- the reaction cyclo[CH(SiH3)CHCHCHCH]* → cyclo[CH(SiH2)CHCHCHCH]* + H* on Si-terminated HfSi(210) (axes b < c < a): harmonic transition-state theory on rev-vdW-DF2 (remark: this method missed its lab check on barriers; the saddle has no imaginary mode on a rigid slab) log10 of the forward rate constant in s⁻¹ (200 °C) 10.5, log10 of the forward rate constant in s⁻¹ (300 °C) 10.8, log10 of the forward rate constant in s⁻¹ (400 °C) 11.0, log10 of the backward rate constant in s⁻¹ (300 °C, per site at unit coverages) 11.7, log10 of the reaction probability per collision from the gas (300 °C) 0.0
- reaction HCOOH* → HCO* + OH* on Ru(0001) precovered with 1.3 dmbd per nm², 1.59 nm² cell, dmbd: 2,3-dimethylbutadiene: harmonic transition-state theory on r2SCAN+rVV10//rev-vdW-DF2 (remark: the same calculation in rev-vdW-DF2 missed its lab check on clean surfaces' barriers) log10 of the forward rate constant in s⁻¹ (200 °C) 11.2, log10 of the forward rate constant in s⁻¹ (300 °C) 11.4, log10 of the forward rate constant in s⁻¹ (400 °C) 11.6
- reaction TiCpCl3* + H* → TiCpCl2* + HCl* on Si-terminated C54-TiSi2(111) precovered with 13.9 H per nm², slab cell with a surface area of 1.36 nm²: harmonic transition-state theory on rev-vdW-DF2 (remark: this method missed its lab check on clean surfaces' barriers; the surface itself rearranges; may include a further rebuilding of the surface; may be too fast, as any rise to the separated fragments isn't counted) log10 of the forward rate constant in s⁻¹ (200 °C, per site at unit coverages) -2.5, log10 of the forward rate constant in s⁻¹ (300 °C, per site at unit coverages) 0.2, log10 of the forward rate constant in s⁻¹ (400 °C, per site at unit coverages) 2.2
- CoH(PF3)4_ads + H_ads → Co(PF3)4_ads + H2_ads on mixed Co/Si-terminated CoSi(100) pre-covered with 10.2 H per nm², slab cell with a surface area of 1.56 nm²: harmonic transition-state theory on rev-vdW-DF2 (remark: this method missed its lab check on clean surfaces' barriers; may be too fast, as any rise to the separated fragments isn't counted) log10 of the forward rate constant in s⁻¹ (200 °C, per site at unit coverages) 7.3, log10 of the forward rate constant in s⁻¹ (300 °C, per site at unit coverages) 8.3, log10 of the forward rate constant in s⁻¹ (400 °C, per site at unit coverages) 8.9
- reaction Rh(Me-amd)(CO)2* → Rh(CO)2* + Me-amd* on Rh(111) precovered with 10.2 H per nm², 1.57 nm² cell, Me-amd: N,N'-dimethylacetamidinate: harmonic transition-state theory on r2SCAN+rVV10//rev-vdW-DF2 (remark: the same calculation in rev-vdW-DF2 missed its lab check on clean surfaces' barriers; a ligand is bound by another atom than usual; the barrier may be far too high, as the path may not begin at the reactant's lowest pose; DFT didn't follow the whole path; the slab's lower magnetic state isn't used; may be too fast, as any rise to the separated fragments isn't counted) log10 of the forward rate constant in s⁻¹ (200 °C) 8.8, log10 of the forward rate constant in s⁻¹ (300 °C) 9.4, log10 of the forward rate constant in s⁻¹ (400 °C) 9.9
- loss of one H from AlH2(N(CH3)2)* to form AlH(N(CH3)2)* and H* on Al-terminated NiAl(100): harmonic transition-state theory on RPBE//rev-vdW-DF2 log10 of the forward rate constant in s⁻¹ (200 °C) 9.9, log10 of the forward rate constant in s⁻¹ (300 °C) 10.5, log10 of the forward rate constant in s⁻¹ (400 °C) 11.0, log10 of the backward rate constant in s⁻¹ (300 °C, per site at unit coverages) 10.1, log10 of the reaction probability per collision from the gas (300 °C) 0.0
- dissociation of adsorbed N2H4 into 2 adsorbed NH2 on Mo(321) at an acac precoverage of 1.8 nm⁻², 1.67 nm² cell, acac: acetylacetonate: harmonic transition-state theory on rev-vdW-DF2 (remark: this method missed its lab check on clean surfaces' barriers; the layer has a lower arrangement that the search missed) log10 of the forward rate constant in s⁻¹ (200 °C) 12.5, log10 of the forward rate constant in s⁻¹ (300 °C) 12.7, log10 of the forward rate constant in s⁻¹ (400 °C) 12.9, log10 of the backward rate constant in s⁻¹ (300 °C, per site at unit coverages) -18.7
- reaction Ir(CH2CHCHCH2)(Cp)* + O* → Ir(CH2CHCHCH)(Cp)* + OH* on Ir(100): harmonic transition-state theory on optB88-vdW//rev-vdW-DF2 (remark: the same calculation in rev-vdW-DF2 missed its lab check on barriers; the path may rise further; a lower path, on which other bonds change too, may exist; only an estimate, as no saddle converged) log10 of the forward rate constant in s⁻¹ (200 °C, per site at unit coverages) 7.2, log10 of the forward rate constant in s⁻¹ (300 °C, per site at unit coverages) 8.1, log10 of the forward rate constant in s⁻¹ (400 °C, per site at unit coverages) 8.7, log10 of the backward rate constant in s⁻¹ (300 °C, per site at unit coverages) -23.6
- loss of one H atom from adsorbed CH3CH(CH3)N to the Co/Si-terminated CoSi2(110) surface, leaving CH3CH(CH2)N* and H*: harmonic transition-state theory on optB88-vdW//rev-vdW-DF2 (remark: the same calculation in rev-vdW-DF2 missed its lab check on barriers) log10 of the forward rate constant in s⁻¹ (200 °C) 0.3, log10 of the forward rate constant in s⁻¹ (300 °C) 2.4, log10 of the forward rate constant in s⁻¹ (400 °C) 3.9, log10 of the backward rate constant in s⁻¹ (300 °C, per site at unit coverages) 7.0
- the reaction CHNH* → HCN* + H* on Al/Ru-terminated RuAl(110): harmonic transition-state theory on rev-vdW-DF2 (remark: this method missed its lab check on barriers) log10 of the forward rate constant in s⁻¹ (200 °C) 2.2, log10 of the forward rate constant in s⁻¹ (300 °C) 4.2, log10 of the forward rate constant in s⁻¹ (400 °C) 5.6, log10 of the backward rate constant in s⁻¹ (300 °C, per site at unit coverages) -0.1
- reaction RhCl(CO)2* → RhCl(CO)* + CO* on Si-terminated MnP-type RhSi(011) (axes b < a < c) precovered with 12.6 H per nm², slab cell with a surface area of 1.58 nm²: harmonic transition-state theory on RPBE//rev-vdW-DF2 (remark: the layer rearranges into a higher form than its reference, and a lower one may exist; it may split as it lands; the barrier may be too high, as the path starts above the reactants' lowest state; the saddle has no imaginary mode on a rigid slab; may be too fast, as any rise to the separated fragments isn't counted) log10 of the forward rate constant in s⁻¹ (200 °C) -2.4, log10 of the forward rate constant in s⁻¹ (300 °C) 0.2, log10 of the forward rate constant in s⁻¹ (400 °C) 2.0
- elementary step *CHOH → *HCO + *H on tetragonal-phase MoSi2(110) with mixed Mo/Si termination: harmonic transition-state theory on rev-vdW-DF2 (remark: this method missed its lab check on barriers) log10 of the forward rate constant in s⁻¹ (200 °C) 10.1, log10 of the forward rate constant in s⁻¹ (300 °C) 10.6, log10 of the forward rate constant in s⁻¹ (400 °C) 10.9, log10 of the backward rate constant in s⁻¹ (300 °C, per site at unit coverages) 0.5
- reaction Al(CH3)2Cl2* → Al(CH3)2Cl* + Cl* on Al-terminated D023-ZrAl3(110): harmonic transition-state theory on RPBE//rev-vdW-DF2 log10 of the forward rate constant in s⁻¹ (200 °C) 6.1, log10 of the forward rate constant in s⁻¹ (300 °C) 7.2, log10 of the forward rate constant in s⁻¹ (400 °C) 8.0, log10 of the backward rate constant in s⁻¹ (300 °C, per site at unit coverages) 6.6
- reaction Ti(N(CH3)2)3(Cp)* + H* → Ti(N(CH3)2)3* + CpH* on Si-terminated TiSi(210) (axes b < c < a): harmonic transition-state theory on optB88-vdW//rev-vdW-DF2 (remark: the same calculation in rev-vdW-DF2 missed its lab check on barriers; the path may rise further; a lower path, on which other bonds change too, may exist; an H atom lies under the surface at this top, so a lower path may exist; only an estimate, as no saddle converged) log10 of the forward rate constant in s⁻¹ (200 °C, per site at unit coverages) 4.5, log10 of the forward rate constant in s⁻¹ (300 °C, per site at unit coverages) 6.3, log10 of the forward rate constant in s⁻¹ (400 °C, per site at unit coverages) 7.5, log10 of the backward rate constant in s⁻¹ (300 °C, per site at unit coverages) 1.3
- reaction Cu(hfac)(vtms)* → Cu(hfac)* + vtms* on Al-terminated θ-CuAl2(001) precovered with 1.6 hfac per nm², 1.83 nm² cell, hfac: hexafluoroacetylacetonate, vtms: vinyltrimethylsilane, SiC5H12: harmonic transition-state theory on RPBE//rev-vdW-DF2 (remark: the surface itself rearranges; the layer rearranges into a higher form than its reference, and a lower one may exist; may be too fast, as any rise to the separated fragments isn't counted; further bonds break past the saddle; the reactant is unbound in this method, so this means little) log10 of the forward rate constant in s⁻¹ (200 °C) 5.9, log10 of the forward rate constant in s⁻¹ (300 °C) 7.3, log10 of the forward rate constant in s⁻¹ (400 °C) 8.3
- cleavage of hydrogen from surface-bound C2H5, with C2H4 and H both staying adsorbed, on Mo5Si3(110) terminated by silicon: harmonic transition-state theory on optB88-vdW//rev-vdW-DF2 (remark: the same calculation in rev-vdW-DF2 missed its lab check on barriers) log10 of the forward rate constant in s⁻¹ (200 °C) 0.7, log10 of the forward rate constant in s⁻¹ (300 °C) 2.8, log10 of the forward rate constant in s⁻¹ (400 °C) 4.2, log10 of the backward rate constant in s⁻¹ (300 °C, per site at unit coverages) -0.4